First-principles data

Q: What does r2SCAN+rVV10 give for BiFeO2S (P4mm) (uniaxial [110] strain of +4.5%)?
A: The largest spin moment on one atom is 3.714 μB.

Q: What does RPBE give for CoNi3Si8 (Cmmm)?
A: The formation energy is -0.31 eV per atom.